Within transition-state theory on r2SCAN+rVV10 (no better than guessing on published processes), the initial uptake of MoO2Cl2 after the inhibitor butanethiol (100 Pa; a layer with a one-molecule gap in each cell wherever it stays) on clean copper (111) versus OH-terminated amorphous HfO2 (6.7 OH/nm²) (precursor partial pressure 10 Pa) (remark: this method missed its lab check on sticking probabilities; first steps on ideal surfaces, not a film's selectivity; one patch of a glass that a learned potential made; the limits are for a further step that takes 1 s or no time; this approach missed its lab check on selectivity) is found to have a lower limit of log10 of the uptake rate on Cu(111) over that on HfO2 (250 °C) of -5.8 and a upper limit of log10 of the uptake rate on Cu(111) over that on HfO2 (250 °C) of 0.0.